DFT results

## monoclinic GeSi2S6 (C2/c)
r2SCAN+rVV10 results
shear modulus G: 22 GPa
Young's modulus of elasticity: 53 GPa

## cubic LaCuO3
r2SCAN+U results
shear modulus G: 111 GPa
Young's modulus of elasticity: 278 GPa

## monoclinic ordered Mg0.25Zn0.75O (Cm)
r2SCAN+rVV10 results
shear modulus G: 42 GPa
Young's modulus of elasticity: 116 GPa

## orthorhombic La5Zn2O2 (Ima2)
r2SCAN+rVV10 results
shear modulus G: 18 GPa
Young's modulus of elasticity: 49 GPa

## hexagonal Mg2Mn3Al (P6_3/mmc)
r²SCAN results
shear modulus G: 51 GPa
Young's modulus of elasticity: 120 GPa

## monoclinic CaNiSi2O6 (C2/c)
r2SCAN+U results
shear modulus G: 70 GPa
Young's modulus of elasticity: 176 GPa

## Co2Al (P4/mmm)
r²SCAN results
shear modulus G: 111 GPa
Young's modulus of elasticity: 277 GPa

## orthorhombic Ga3PSe3 (Pmn2_1)
r²SCAN results
shear modulus G: 29 GPa
Young's modulus of elasticity: 71 GPa